Simulation summary

[harmonic transition-state theory on optB88-vdW//rev-vdW-DF2] surface reaction Al(CH3)3F(ads) + MoF4(ads) → Al(CH3)2F(ads) + Mo(CH3)F4(ads) on Mo(110) (remark: the same calculation in rev-vdW-DF2 missed its lab check on barriers; a pose with a barely broken bond is lower): lg(k_rev/s⁻¹) at 300 °C, site-normalised, unit coverages = 1.5